DFT results

formula; space group; system; theory; remark; result
Mg₃TeO₆; R3; -; r²SCAN; -; "Mg c-axis RMS displacement at 298 K 0.075 angstrom; rms vibrational amplitude of magnesium in a direction perpendicular to c at 298 K 0.069 angstrom; Te c-axis RMS displacement at 298 K 0.051 angstrom; rms vibrational amplitude of tellurium in a direction perpendicular to c at 298 K 0.050 angstrom; O c-axis RMS displacement at 298 K 0.073 angstrom; rms vibrational amplitude of oxygen in a direction perpendicular to c at 298 K 0.069 angstrom"
Sr₂P₇Br; P2₁3; -; r²SCAN; -; "strongest IR peak position 131 cm^-1; infrared intensity IIR of the strongest IR-active phonon 403 km/mol; total integrated IR intensity 1090 km/mol; highest LO frequency of the IR-active modes 468 cm^-1"
Sc₄As₃Se; Cmmm; -; r²SCAN; -; "resistivity at 300 K with current parallel to a 17 micro-ohm cm; b-axis resistivity at 300 K 16 micro-ohm cm; resistivity parallel to c at 300 K 17 micro-ohm cm"
BiSe2; C2/m; holes; r²SCAN + spin-orbit coupling; The undoped crystal's own electrons and holes change the coefficient by 10 μV/K or more up to 10¹⁸ per cm³ at 600 K and up to 10¹⁹ at 900 K, and the second set's often at heavier doping and lower temperature too. Those values hang on the gap, and on giving electrons and holes the same relaxation time. r2SCAN usually makes a gap too narrow. HSE06 gives these bands a gap of 0.99 eV; "Seebeck coefficient S at T = 900 K and doping concentration 1e+18 cm⁻³ 22 μV K⁻¹; Seebeck coefficient S at T = 900 K and doping concentration 1e+19 cm⁻³ 492 μV K⁻¹; Seebeck coefficient S at T = 900 K and doping concentration 1e+20 cm⁻³ 364 μV K⁻¹; Seebeck coefficient S at T = 900 K and doping concentration 1e+21 cm⁻³ 184 μV K⁻¹"
BaPt(AsO₄)₂; P3̄; T = 300 K; r²SCAN; -; "lattice contribution to the thermal conductivity along a within one grain of size 100 nm 2.0 W/m-K; lattice thermal conductivity along the b axis within a single 100 nm grain 2.0 W/m-K; κL ∥ c (within one 100 nm grain) 1.1 W/m-K"
AgAsF6; R-3; -; r²SCAN; -; "phonon cut-off frequency ν_max 730 cm^-1; ωLO,max at Γ 728 cm^-1; average phonon frequency 307 cm^-1; θD (from mean phonon frequency) 590 K; width of the largest phonon bandgap 143 cm^-1; zero-point vibrational energy (ZPVE) 57.2 meV per atom"
Lu₇YO₁₂; I2₁2₁2₁; -; r²SCAN; -; specific heat at constant volume at 298 K 0.267 J/(g K)
CaBe₂As₂; P3̄m1; electron transport; HSE06 + spin-orbit coupling; -; "Seebeck coefficient S at T = 300 K and doping concentration 1e+18 cm⁻³ -597 μV K⁻¹; Seebeck coefficient S at T = 300 K and doping concentration 1e+19 cm⁻³ -399 μV K⁻¹; Seebeck coefficient S at T = 300 K and doping concentration 1e+20 cm⁻³ -206 μV K⁻¹; Seebeck coefficient S at T = 300 K and doping concentration 1e+21 cm⁻³ -52 μV K⁻¹"